Computed values

WC gives the (110) surface of HfZrAg2 (P4mm) (12.1 Å film) a WF of 3.87 eV.

mTASK gives a slab cut parallel to the (110) plane of Bi3SbS6 (thickness t ≈ 8 Å (ordered-cell indices), Te substitution at the outermost S sites) an ionisation energy of 4.99 eV.

sX-LDA gives the (100) face of BaSbO2Cl (Cmcm) (8.7 Å slab) an electron affinity of 4.16 eV.

HSE gives La6Sc3CoPt5 (Cmmm) (near configuration) (remark: doubtful: it includes the strain energy of another functional's geometry) a defect pairing energy (negative when pairing is favourable) of 0.063 eV.

r²SCAN predicts that the (11-20) face of La2IrAg (R-3m) (8.4 Å slab) has a density of states within about 0.2 eV of the Fermi energy of 0.532 states/eV per atom.

r²SCAN+D3(BJ)+SOC gives the (010) surface of HfTa2C2 (Immm) (8.6 Å film) a surface energy σ of 2.66 J m-2.

rev-vdW-DF2 predicts that the (101) face of CaPd2Au4 (I4/mmm) (4.2 Å slab) has a calculated bandgap energy of 0.00 eV.

GGA-PBEsol gives Ge on the Ga site in Cu2MnGaSe4 (I-42m) (1 out of 4) an a-axis lattice constant of 5.576 Å, a cell length c of 11.00 Å, an average distance from the dopant site to its 4 nearest neighbors of 2.432 Å and a volume change per atom of 0.413 %.

r²SCAN gives a neutral N interstitial in Ti2AlC (R-3m) (28-atom cell) a maximum atomic displacement in the host lattice of 0.123 Å.

GGA-PBEsol gives neutral antisite Al on the Rh sublattice (14-fold site) in YRh4Ga2Al (R-3m) (32-atom host supercell, chemical potentials taken from the elemental phases) an E_f of 1.59 eV.

r²SCAN predicts that the (0001) surface of V2WMo2 (R-3m) (8.9 Å film) has a calculated bandgap energy of 0.00 eV.

PET-OMat-S (machine-learned potential) gives LaYCu2 (Fm-3m) an aggregate compressional wave velocity V_P of 3.710 km/s, an aggregate shear-wave velocity V_S of 1.823 km/s and a Debye temperature (elastic) of 215.1 K.

GGA-PBEsol gives neutral antisite Sc on the Ru sublattice in Sc5RuPd4 (P4/mmm) (40-atom host supercell, chemical potentials taken from the elemental phases) (remark: doubtful) an E_f of 2.32 eV.

GAM gives the (11-20) surface of CsLaTe2 (R-3m) (11.7 Å film) (remark: doubtful: it includes the strain energy of another functional's geometry) a surface energy σ of 0.34 J m-2.

GGA-PBEsol gives Ge on the Al site in WCrFeAl (F-43m) (1 out of 8) a density of states within about 0.4 eV of the Fermi energy of 0.976 states/eV per atom, a spin polarisation in the vicinity of the Fermi level of -36.02 %, a net spin magnetic moment per cell of 6.43 Bohr magnetons and a highest spin moment of any atom of 0.562 Bohr magnetons.

GGA-PBEsol gives Y3TiFe8 (Cm) (remark: doubtful) a density of states within about 0.4 eV of the Fermi energy of 0.917 states/eV per atom, a spin polarisation in the vicinity of the Fermi level of -9.98 % and a highest spin moment of any atom of 1.826 Bohr magnetons.